DFT results

crystal  space group  system  method  result
Ag₂Co₅Cu  Cmmm  -  GGA-PBEsol  lowest optical-branch frequency at the BZ center (negative for an imaginary mode) 38.02 cm⁻¹
ZrNbSe₄  P2/m  -  rev-vdW-DF2  formation energy per atom -1.08 eV/atom
Ta₂Fe₃Al  P4/mmm  -  PBEsol+DMFT  largest persistent d-electron local moment in the paramagnet 0.766 μ_B; largest instantaneous d-electron local moment 1.801 μ_B; quasiparticle mass enhancement factor m*/m_b 1.792
W2TiMoS8  P3m1  -0.8% biaxial strain in the (0001) plane  r2SCAN+rVV10  lattice strain Δd/d_0 of the (0001) planes 0.339 %
B2 TiRu  Pm3̄m  -  AM05+SOC  electronic DOS in a window of about ±0.2 eV centered on the Fermi energy 0.262 states/eV per atom
FePd₄Ni₄  C2/m  -  r2SCAN meta-GGA  magnetic moment 0.88 μB per atom
Cd₃STe₂  P1  -  PET-OMat-S (machine-learned potential)  formation energy per atom -0.40 eV/atom
Sc₄FeCo  P4/mmm  -  r2SCAN meta-GGA  magnetic moment 0.15 μB per atom